Calculated properties

We ran WC on ScAlB2N4 (Pm) (remark: doubtful: it includes the strain energy of another functional's geometry) and found that its mixing energy relative to AlBN2 and ScBN2 in the Pmn21 structure is 143.8 meV atom⁻¹.